Within r2SCAN meta-GGA, SnNbSe2 [#187] is found to have a n(Se 4p) per atom summed over filled states of 4.3 and an occupied Se 4p band center relative to the Fermi level of -3.54 eV. Within r2SCAN meta-GGA, SrGeWO6 [#149] is found to have a n(Ge 4s) per atom summed over filled states of 0.6, an occupied Ge 4s band centre relative to the VBM of -6.68 eV, a n(Ge 4p) per atom summed over filled states of 0.9, an occupied Ge 4p band centre relative to the VBM of -4.09 eV, a n(W 5d) per atom summed over filled states of 3.0 and an occupied W 5d band centre relative to the VBM of -3.77 eV.